First-principles data

rev-vdW-DF2 gives CH₂CH₂OH on Mo(110) with 1.7 preadsorbed C₆H₆ per nm² (surface cell area 1.75 nm²) a net Bader charge on the adsorbate of -0.55 e, a work function change on adsorption of -0.16 eV and a highest harmonic wavenumber of the adsorbate of 3350 cm-1.
rev-vdW-DF2 gives Ir(CH₂CHCH₂)(CO)₃ on Ir(211) with 7.7 preadsorbed NH per nm² (surface cell area 1.82 nm²) (remark: an adsorbed state may be short-lived; it may split as it lands) a net Bader charge on the adsorbate of -0.67 e, a work function change on adsorption of 0.62 eV and a highest harmonic wavenumber of the adsorbate of 3091 cm-1.
r²SCAN+rVV10 gives OH on unterminated Si(111)-(2×2) adatom/rest-atom surface (undissociated, 0.65 molecules/nm²) (remark: the gap nearly closes, so it's sensitive to the cell and method; some Bader basins are ill defined) a net Bader charge on the adsorbate of -0.83 e.
rev-vdW-DF2 predicts that SiH₃ at Si-terminated WSi₂(112) (tetragonal polymorph) precovered by 4.8 CH₃ per nm² (surface cell area 1.24 nm²) has a net Bader charge on the adsorbate of -0.17 e, a work function change on adsorption of 0.16 eV and a highest harmonic wavenumber of the adsorbate of 2093 cm-1.
rev-vdW-DF2 gives RhCl(CO)2 adsorbed on Rh(211) precovered with 7.5 NH per nm² (1.07 nm² cell) (remark: the layer rearranges into a higher form than its reference, and a lower one may exist; an adsorbed state may be short-lived) a net Bader charge on the adsorbate of -0.76 e, a work function change on adsorption of 0.93 eV and a highest harmonic wavenumber of the adsorbate of 1777 cm-1.
rev-vdW-DF2 gives CH2 adsorbed on Ru(0001) precovered with 1.9 (Cp) per nm² (1.59 nm² cell) a net Bader charge on the adsorbate of -0.50 e, a work function change on adsorption of -0.07 eV and a highest harmonic wavenumber of the adsorbate of 2936 cm-1.
rev-vdW-DF2 gives Al(N(CH₃)₂)Cl bound to the Al termination of NiAl(100) a net Bader charge on the adsorbate of -0.68 e, a work function change on adsorption (one adsorbate per 1.0 nm²) of 0.29 eV and a highest harmonic wavenumber of the adsorbate of 3000 cm-1.